Simulation summary

Task: estimate the rev-vdW-DF2 result for an orthorhombic Pd₂GeSi(1 0 0) slab in Pmn2₁ (3.5-Å-thick slab).
Answer: density of states within about 0.2 eV of the Fermi level 0.405 states/eV per atom

Task: estimate the GGA-PBEsol result for antimony replacing silicon in tetragonal HfNi₂Si₂ in I4/mmm (1 of 10 replaced).
Answer: substitution energy 1.97 eV

Task: estimate the LDA result for a rock salt ZrN(0 0 1) slab in Fm-3m (13.8-Å-thick slab) (remark: doubtful: it includes the strain energy of another functional's geometry).
Answer: surface energy 1.81 J/m²

Task: estimate the GGA-PBEsol result for a neutral magnesium vacancy in rutile MgF₂ (24-atom host supercell).
Answer: mean outward shift of the defect site's first shell of neighbours 0.162 Å and largest shift of a host atom 0.201 Å

Q: What does r2SCAN+D3(BJ)-ATM give for Al substituting for Si in Zr2Mo2C3Si in P63mc (25% Al)?
A: The density of states within about 0.4 eV of the Fermi level is 0.348 states/eV per atom.

Q: What does HSE06@PBE give for an orthorhombic Ge₂N₂O(1 1 0) slab in Imm2 (8.8-Å-thick slab)?
A: The electron affinity is 4.82 eV.

Task: estimate the GGA-PBE result for a neutral K vacancy in antifluorite K2O in Fm-3m (48-atom cell).
Answer: calculated widest gap near the Fermi level 2.007 eV and calculated gap between filled and empty levels 0.000 eV

Q: What does optB86b-vdW give for a sheet of tetragonal BiOBr (2 layers thick)?
A: The electron affinity is 5.02 eV.